Simulation summary

We ran r²SCAN+rVV10 with HSE06 band edges on tetragonal SrWO$_4$(101)/cubic Ge(111), lattice match 3 and found that its VBO (film relative to the substrate) is -3.31 eV and its CBO (film relative to the substrate) is 1.97 eV.
We ran r²SCAN+rVV10 with HSE06 band edges on cubic RbBr(110)/monoclinic TaON(100) and found that its VBO (film relative to the substrate) is -0.124 eV and its CBO (film relative to the substrate) is 2.16 eV.
When defect chalcopyrite ZnIn$_2$Se$_4$(100)/tetragonal Cu$_2$ZnSiTe$_4$(001) is calculated with r²SCAN+rVV10 with HSE06 band edges, the VBO (film relative to the substrate) is -1.91 eV and the CBO (film relative to the substrate) is -0.971 eV.
When Pmn21 Cu3PSe4(010) on Fm-3m CdF2(111) is calculated with r²SCAN+rVV10 with HSE06 band edges, the VBO (film relative to the substrate) is 4.37 eV and the CBO (film relative to the substrate) is 0.220 eV.
When orthorhombic BaI$_2$(001)/trigonal SrSb$_2$O$_6$(11$\bar{2}$0), lattice match 4 is calculated with r²SCAN+rVV10 with HSE06 band edges, the VBO (film relative to the substrate) is 2.59 eV and the CBO (film relative to the substrate) is 1.63 eV.
When Fm-3m Ar(111) on Pmn21 Ag3PS4(010) is calculated with r²SCAN+rVV10 with HSE06 band edges, the VBO (film relative to the substrate) is -4.90 eV and the CBO (film relative to the substrate) is 3.21 eV.
When tetragonal CuInSe$_2$(110)/cubic ZnSe(110) is calculated with r²SCAN+rVV10 with HSE06 band edges, the VBO (film relative to the substrate) is 0.665 eV and the CBO (film relative to the substrate) is -0.935 eV. In experiments on the interface of ZnSe with CuInSe2, the conduction band offset is 0.84 eV (ZnSe's edge is the higher, from XPS valence offset and band gaps). In experiments on the interface of ZnSe with CuInSe2 (chalcopyrite), the valence band offset is 0.5 eV (in size, XPS).
We ran r²SCAN+rVV10 with HSE06 band edges on rhombohedral Bi$_2$Te$_2$S(0001)/cubic InP(111)B and found that its VBO (film relative to the substrate) is 0.673 eV and its CBO (film relative to the substrate) is -0.475 eV.
We ran r²SCAN+rVV10 with HSE06 band edges on cubic SrO(100)/cubic PbSe(110) and found that its VBO (film relative to the substrate) is -1.53 eV and its CBO (film relative to the substrate) is 2.93 eV.
When P63/mmc InGaO3(0001) on P63mc ZnO(0001)B, fit 2 is calculated with r²SCAN+rVV10 with HSE06 band edges, the VBO (film relative to the substrate) is -1.10 eV and the CBO (film relative to the substrate) is -0.322 eV.
When tetragonal SnO$_2$(100)/rhombohedral SmSI(0001) is calculated with r²SCAN+rVV10 with HSE06 band edges (remark: 4f levels left out), the VBO (film relative to the substrate) is -2.35 eV and the CBO (film relative to the substrate) is -2.68 eV.
When hexagonal MoSe$_2$(0001)/trigonal CaMg$_2$Sb$_2$(0001), lattice match 2 is calculated with r²SCAN+rVV10 with HSE06 band edges, the VBO (film relative to the substrate) is -1.10 eV and the CBO (film relative to the substrate) is -0.877 eV.